DFT results

Crystal	Space group	System	Theory	Surface energy [J/m²]
GePt2Si (010) surface	Pmc21	film thickness 18.2 Å	PET-OMat-S (machine-learned potential)	1.50